According to ωB97M-V//r2SCAN+rVV10, the reaction O-[C3H9Si]* + HfCpCl3 → O-Hf(C5H5)Cl2* + [C3H9Si]Cl (HfCpCl3 = trichloro(cyclopentadienyl)hafnium) at a full inhibitor layer of (dimethylamino)trimethylsilane (bound by SiMe3(NMe2) + H* → SiC3H9* + C2H7N; 2.5 per nm²) on a-HfO2 slab with 6.7 surface OH per nm² (1.19 nm² supercell) (remark: not checked against measurements; one patch of a glass that a learned potential made) has a reaction energy (from the separated reactants to the separated products) of 0.36 eV.